Simulation summary

Al7MgCu24S32 (space group P-43m, No. 215) / DFT (r2SCAN) / incompressibility 88 GPa
NbCuO3F (space group P-1, No. 2) / r2SCAN+U / incompressibility 94 GPa
TiZr3Sr8Ge4O24 (space group Pm-3m, No. 221) / DFT (r2SCAN) / incompressibility 185 GPa
Pd3K4Cs2C6 (space group P31m, No. 157) / DFT (r2SCAN) / incompressibility 34 GPa
VMnPbO5 (space group Pbam, No. 55) / DFT (r2SCAN) / incompressibility 121 GPa
Sc4Sb3Se (space group Cmmm) / DFT (r2SCAN) / incompressibility 73 GPa
MgCaN (space group C2/m, No. 12) / DFT (r2SCAN) / incompressibility 39 GPa
MoTi2C3 (space group P63/mmc, No. 194) / DFT (r2SCAN) / incompressibility 299 GPa
Ir2Si3Te3 (space group R-3, No. 148) / DFT (r2SCAN) / incompressibility 115 GPa
CaPt3O6 (space group Cmmm) / DFT (r2SCAN) / incompressibility 208 GPa
ThNiSn (space group P63mc) / DFT (r2SCAN) / incompressibility 102 GPa
MgFe3Al2Si2N8 (space group P-4) / DFT (r2SCAN) / incompressibility 195 GPa
Nb2TaNa3O6 (space group P-6m2, No. 187) / DFT (r2SCAN) / incompressibility 166 GPa
Zr2Sc (space group R-3m, No. 166) / DFT (r2SCAN) / incompressibility 77 GPa
Co3P (space group P4/nmm, No. 129) / DFT (r2SCAN) / incompressibility 219 GPa
SrMgZn2O4 (space group Cm) / DFT (r2SCAN) / incompressibility 105 GPa
Ce4CaBa3P8 (space group R-3m, No. 166) / DFT (r2SCAN) / incompressibility 63 GPa
CuAl2O4 (space group I41/amd) / r2SCAN+U / incompressibility 206 GPa
Os3Ti4 (space group R-3, No. 148) / DFT (r2SCAN) / incompressibility 235 GPa
V3Zn3Na4O12Cl (space group P63, No. 173) / DFT (r2SCAN) / incompressibility 43 GPa
GaCdAsS (space group R3m, No. 160) / r2SCAN+rVV10 / incompressibility 68 GPa
GaLiP2S6 (space group R3, No. 146) / DFT (r2SCAN) / incompressibility 22 GPa
BiGeAsO6 (space group P312, No. 149) / DFT (r2SCAN) / incompressibility 172 GPa
Ga9Rh3La2 (space group Cmcm, No. 63) / DFT (r2SCAN) / incompressibility 116 GPa
TaSnInO6 (space group P42nm, No. 102) / DFT (r2SCAN) / incompressibility 211 GPa
V5Si2P2 (space group Cmce) / DFT-PBEsol / incompressibility 197 GPa
Ti2LiCO2 (space group P-3m1, No. 164) / DFT (r2SCAN) / incompressibility 170 GPa
LiNa5B6O12 (space group C2, No. 5) / DFT (r2SCAN) / incompressibility 54 GPa
Ni2Co3Fe3 (space group Pmmm, No. 47) / DFT (r2SCAN) / incompressibility 192 GPa
AlSr2GeO6 (space group Fm-3m, No. 225) / DFT (r2SCAN) / incompressibility 181 GPa
NiTeO3 (space group Pnma, No. 62) / r2SCAN+U / incompressibility 114 GPa
ordered Mg0.25Hg0.75S (space group I-42m, No. 121) / r2SCAN+rVV10 / incompressibility 61 GPa